Calculated properties

compound & space group & functional & remark & magnetic moment [μ_B/atom] \\
\hline
Yb2O2Se & P-3m1 & r2SCAN & the magnetic order is undecided & 0.4 \\
InLuO3 & R3c, rhombohedral & HSE06 & - & 0.0 \\
Mn2Gd2Cl & R-3m, rhombohedral & PBE & - & 2.9 \\
Os2Nb & Cmcm, orthorhombic & r2SCAN & - & 0.0 \\